Calculated properties

1. PtS$_4$W (space group P2/m): LDA formation energy per atom -0.55 eV per atom
2. Ge$_5$SnTe$_6$ (space group Pm): PET-MAD-S 1.6 (machine-learned potential) formation energy per atom -0.07 eV per atom
3. ordered Ga$_{0.8}$Al$_{0.2}$As (space group I$\bar{4}$): r²SCAN+D3(BJ) (remark: doubtful: it includes the strain energy of another functional's geometry) formation energy per atom -0.47 eV per atom
4. Ga2In3P5 (space group Imm2): MACE-MPA-0 (machine-learned potential) formation energy per atom -0.30 eV per atom